Calculated properties

alpha-quartz SiO2 (P3221), sodium–carbon defect pair (Na_i–C_O), charge 0, spin 1/2, about C1 symmetry, nucleus: O with 2 Si at 1.61 to 1.62 Å, 2.79 Å from the atom with the most spin
functional: r²SCAN on HSE06 geometries
remark: in a test radical the isotropic part was over 25% off the all-electron value
isotropic ¹⁷O hyperfine coupling a: -5.05 MHz
axial ¹⁷O hyperfine coupling b (A∥ = a + 2b): -5.60 MHz

β-Si3N4, hydrogen–aluminum defect pair (H_i–Al_Si), spin-polarized, total moment 0 μB at charge state 0 and 1 μB at charge state -1, not the lowest-energy structure but a metastable one at charge state 0
functional: HISS
remark: a lower electronic state was found; one charge is never the lowest (negative U); the carrier changes its orbital on the way; one vibration describes it poorly; such barriers missed their lab check, and real ones can be far lower
classical capture barrier from the configuration-coordinate curves (hole capture at charge -1): 0.00 eV

single Ir adatom at a close-packed step on vicinal Nb(110)
functional: DFT (PBEsol)
remark: the adatom is metastable, as it's lower once it enters or rearranges the surface
energy at the step's foot relative to the terrace: -0.778 eV

wurtzite-type AlN containing O at 6.25% of anion sites and charge-balancing cation vacancies at 2.08% of cation sites, (0001) film at -3% biaxial strain, Al47N45O3 cell, uniform polarization reversal through the layered hexagonal structure
functional: r²SCAN+rVV10
volume per cation site (at the transition state): 17.96 Å³
c/a ratio (at the transition state): 1.520
theoretical band gap (at the transition state): 4.41 eV

Si dangling bond (backed by three Si) with added NH2 near the Si2N2O/Si(001) interface, distance from interface 2 into the Si: 1.0 Å
functional: HSE06 hybrid DFT
remark: one site in one model; the site was built around H, so may be tight; a lower structure may be missing; the passivant also bonds to other atoms; its depth differs with its charge; not checked against measurements
passivation reaction energy (negative if exothermic) exchanging atoms with N2 molecules and H2 molecules (Fermi level at mid-gap of Si): -1.59 eV
passivation reaction energy (negative if exothermic) from NH3, releasing 1/2 H2 (Fermi level at mid-gap of Si): -0.48 eV

thermal ALD of Ti5Si3 on Si/Ti-terminated Ti5Si3(0001) from TiF4, then SiH4, then H2, doses: 10 Pa for 2 s then 100 Pa for 10 s then 100 Pa for 10 s, with 5 s purges
functional: a mean-field microkinetic model on r²SCAN+rVV10//rev-vdW-DF2 (worse than guessing on published processes)
remark: this model missed its lab check; some by-products' volatility is assumed; no growth of Ti5Si3; that may be false, as this functional puts deposition too far uphill
net Si growth per cycle (200 °C): 0.016 atoms/nm²
net Ti growth per cycle (200 °C): 0.00 atoms/nm²

4H-SiC, substitutional chromium impurity at the carbon site (Cr_C), 4H phase, k site of the C sublattice, charge state 0, spin moment 2 μB per defect, Cr relaxed off-center as in a vacancy–interstitial complex, defect density 1e20 cm⁻³, averaged over crystal directions
functional: r²SCAN + T-matrix and Boltzmann transport
remark: this method missed its lab check; leaves out scattering by the defect's spin or reorientation
lattice thermal conductivity at 300 K (with only the defect's mass change): 248 W/(m K)
lattice thermal conductivity at 300 K (with only the defect's force-constant change): 190 W/(m K)

HfN (Fm-3m), vacancy-mediated vanadium diffusion, replacing hafnium, with a hafnium-site vacancy as its partner
functional: PBEsol on r²SCAN geometries
remark: not checked against measurements
solute-vacancy binding energy (positive if they attract): 0.13 eV

bare amorphous Al2O3 substrate, surface Al atom (bonded to 3 O, and to C of the adsorbate; 0.1 Å below the adsorbate-free surface's top heavy atom) beside reacted ZnEt2 (split into C2H5Zn (on O) and C2H5 (on Al)), 0.90 nm⁻² coverage
functional: HSE06 ΔSCF on r²SCAN+rVV10 geometries
remark: its lab check passed, but had no case like this; one small patch, and a learned potential made the glass; its calibration, in a metal, may not carry over; other products may be lower
core-level Al 2p3/2 binding energy (from the vacuum level of the adsorbate-free surface, calibrated to one measured line): 79.06 eV

isolated Y adatom on NH-terminated TiN(111) (1 ML NH on the sites of the next N layer)
functional: r²SCAN+rVV10
remark: this method missed its lab check on metal adatoms; it has partly or wholly broken a bond of the surface; an idealized termination
adsorption energy from the free atom (negative if bound): -5.513 eV

the reaction RuCl2(CO)3* → RuCl2(CO)2* + CO* on Ru/Si-terminated CsCl-type RuSi(110) precovered with 4.1 I per nm², 0.97 nm² cell
functional: harmonic transition-state theory on rev-vdW-DF2
remark: this method missed its lab check on clean surfaces' barriers; may be too fast, as any rise to the separated fragments isn't counted
log10 of the forward rate constant in s⁻¹ (200 °C): -4.9
log10 of the forward rate constant in s⁻¹ (300 °C): -2.2
log10 of the forward rate constant in s⁻¹ (400 °C): -0.3
log10 of the reaction probability per collision from the gas (300 °C, if the layer doesn't block it): -5.3

GaF3(01-12) with one added GaF3 unit, reaction Ga* + 3 F* + 3 C2H6(g) → Ga(C2H5)3(g) + 3 HF(g) at the added Ga atom (originally bonded to 6 F), 2.01 nm² cell
functional: rev-vdW-DF2//r²SCAN+rVV10
remark: r2SCAN+rVV10 missed its lab check on which materials etch
overall reaction energy per atom removed: 5.14 eV